formula; space group; method; calculated band gap [eV]; measured
monoclinic Ba3RuO6; C2/m; GW (G₀W₀@HSE06); 1.46; -
orthorhombic Rb4PbP2Se8; Ibam; HSE06 hybrid DFT; 2.65; Rb4PbP2Se8 (orthorhombic): band gap 2.22 eV